Simulation summary

With r²SCAN, we obtain for La₂CoNi₉ (Immm, No. 71) an E_f of -0.20 eV/atom.

Calculations on B2 MnNi with r²SCAN yield an E_f of -0.29 eV/atom.

Calculations on MnGa₃O₆ (C2/c, No. 15) with r²SCAN+U yield an E_f of -2.07 eV/atom.

With r²SCAN+U, we obtain for FeSc2AlO6 (P-6m2) an E_f of -3.22 eV/atom.

With r²SCAN, we obtain for Ca₇B₂ (C2/m, No. 12) an E_f of -0.09 eV/atom.

With r²SCAN, we obtain for SrTi3Au5 (C2/m) an E_f of -0.49 eV/atom.

With r²SCAN, we obtain for MgNb₂N₄ (P3, No. 143) an E_f of -1.05 eV/atom.

Calculations on Sc₂Mn₃Ge (Ama2, No. 40) with r²SCAN yield an E_f of -0.37 eV/atom.

With r²SCAN, we obtain for In3WN5 (P21) an E_f of -0.13 eV/atom.

Calculations on CaMnAl₂O₆ (P2₁/c, No. 14) with r²SCAN+U yield an E_f of -2.97 eV/atom.

Calculations on Lu₁₀Mo₃Fe₁₅CoAl (R3m, No. 160) with r²SCAN yield an E_f of -0.07 eV/atom.

With r²SCAN, we obtain for Cu₂Ru₂O₅ (P1, No. 1) an E_f of -0.89 eV/atom.

With r²SCAN+rVV10, we obtain for La₂V₅Sb₃ (Amm2, No. 38) an E_f of -0.68 eV/atom.

Calculations on RhMo2Te4 (P1) with r²SCAN+rVV10 yield an E_f of -0.32 eV/atom.

With r²SCAN, we obtain for BaNiAlSi₂ (Imm2, No. 44) an E_f of -0.35 eV/atom.

Calculations on Fe2AgGe (Pmn21) with r²SCAN yield an E_f of 0.25 eV/atom.

With HSE, we obtain for MnGaVO4(AsO4) (P1) an E_f of -1.84 eV/atom.

Calculations on MgGa₂SiO₆ (Aem2, No. 39) with r²SCAN yield an E_f of -2.54 eV/atom.

Calculations on ordered In₀.₅Al₀.₅Bi (Pna2₁, No. 33) with r²SCAN+rVV10 yield an E_f of 0.00 eV/atom.

Calculations on YBiCo₂Se₅ (Cm, No. 8) with r²SCAN+rVV10 yield an E_f of -0.77 eV/atom.

Calculations on Ru₂InSb₅ (P2₁, No. 4) with r²SCAN+rVV10 yield an E_f of -0.21 eV/atom.

With r²SCAN+rVV10, we obtain for La₂CoSb₃ (Ibca, No. 73) an E_f of -0.96 eV/atom.

Calculations on ZrC2N4 (Pbca) with r²SCAN+rVV10 yield an E_f of -0.63 eV/atom.

With r²SCAN+rVV10, we obtain for TiV₂Se₃ (P6₃/mmc, No. 194) an E_f of -1.11 eV/atom.